- Ca₄Mg₂As₂BiSb [No. 8], +1% uniaxial strain along [001], other dimensions held: LDA harmonic average of the effective mass of holes over crystal directions 0.352 mₑ
- Ca₅N₂SeS [No. 8]: HSE06 mass density 2.928 g cm⁻³, mean nearest-neighbour (NN) spacing 2.489 Å, lattice constant a 13.21 Å, b 4.665 Å, lattice constant c 7.606 Å, cell angle beta (conventional cell) 124.8 °
- Cd₃ZnSe₄ [No. 215], on the lattice of Cd3ZnS4: PBEsol+D3 computed E_gap 0.93 eV
- CsNaBr2 [P4/nmm], +1.5% biaxial strain in the (001) plane: HSE06 cell volume per atom 40.5 A^3/atom
- RbMgAuTe₂ [No. 67]: MS2 (remark: doubtful: it includes the strain energy of another functional's geometry) heat of formation -0.75 eV atom⁻¹
- AuSnSb [No. 216]: PBEsol transverse elastic wave velocity in the polycrystal 1.252 km/s, θD^el 143.8 K
- PtPdSi₂ [No. 160]: r2SCAN density of electronic states g(E) within roughly 0.2 eV on either side of the Fermi level 0.426 states/eV per atom, avg. Fermi velocity vF 4.771 10⁵ m/s
- CoPtPd₆Si₈ [No. 6]: MACE-MPA-0 (machine-learned potential) bulk modulus B0 157 GPa